First-principles data

Ta₃Ru₄ (Pnma, No. 62) was studied in r2SCAN, where its D(E_F) equals 0.53 per eV per atom.
Within r2SCAN, Mn2SnS4 (Fd-3m) is found to have a volume per atom of 21.1 Å^3/atom.
Ge(SeO₃)₂ (Pa-3, No. 205) was studied in r2SCAN, where its modulus of rigidity equals 43.9 GPa, its tensile modulus equals 107 GPa, its Poisson coefficient equals 0.22, its ρ equals 4.57 g/cm³, its bulk modulus −V(∂P/∂V) equals 62.8 GPa and its universal anisotropy index (5G_V/G_R + K_V/K_R − 6) equals 1.5. In experiments on it, the density is 4.64 g/cm³ (β, cubic, single crystal, X-ray density from lattice parameters).
TlLu₂F₇ (Cmmm, No. 65) was studied in r2SCAN, where its mean Bader atomic volume of thallium equals 31.0 Å3, its mean Bader atomic volume of lutetium equals 11.4 Å3 and its mean Bader atomic volume of fluorine equals 15.5 Å3.